At the GFN1-xTB (tight binding) level, GaAl3As4 (Cm) shows a volume of 22.2 Å³/atom.

According to MACE-MPA-0+D3(BJ) (machine-learned potential), ScLu2AlO6 (P-6m2) has an elastic constant C44 of 108.1 GPa, a Poisson's ratio (Hill average) of 0.302, a longitudinal speed of sound in a polycrystal of 6.209 km/s, a transverse speed of sound in a polycrystal of 3.305 km/s and an elastic Debye temperature of 479.1 K.

According to DFT-LDA, MgFeO3 (R-3, rhombohedral) (-1% [0001] uniaxial strain) has a net magnetic moment of 0.40 μB/atom.

At the GW (G0W0 from LDA) level, KNaSe (F-43m) shows a theoretical smallest direct gap of 3.383 eV.

According to DFT-LDA, ordered Zr0.5Ti0.5NiSi2 (Pm, monoclinic) (biaxially strained by +1.5% in the (010) plane) has a density of states within about 0.2 eV of the Fermi level of 0.338 states/eV per atom, an energy relative to the unstrained cell of 4.444 meV/atom and a mean in-plane stress, positive in tension of 3.647 GPa.

According to r2SCAN meta-GGA, Sr3Ti3In2C2 (P-4m2) (on the lattice of Sr3Hf3In2C2) has a density of states within about 0.2 eV of the Fermi level of 0.570 states/eV per atom.

According to PBE+D3(BJ), ordered AlP0.8As0.2 (Imm2, orthorhombic) has a hole mass (harmonic mean over directions) of 0.444 m_e.

According to PET-OMat-S (machine-learned potential), ordered Hf0.5Ti0.5O2 (C2/m, monoclinic) (biaxially strained by +2% in the (010) plane) has a volume of 13.3 Å³/atom.

At the DFT (PBE) level, Fe3RuPtNi (P3m1) (remark: not the ground state) shows a density of states within about 0.2 eV of the Fermi level of 1.155 states/eV per atom, a spin polarisation near the Fermi level of 28.76 % and a largest spin moment on one atom of 2.520 μB.

According to r2SCAN meta-GGA, B1 BeSe has a density of 4.916 g/cm³, a mean distance to the nearest neighbour of 2.458 Å, a lattice constant a of 4.917 Å and a shortest distance from Be to another atom of 2.458 Å. When BeSe (sphalerite, F-43m) is measured, the density is 4.315 g/cm³.

At the HSE06@PBE level, ordered Ga0.8Al0.2P (Imm2, orthorhombic) shows a theoretical band gap of 2.30 eV.

At the r2SCAN meta-GGA level, WCoCuAl (P4mm, tetragonal) shows a theoretical band gap of 0.00 eV.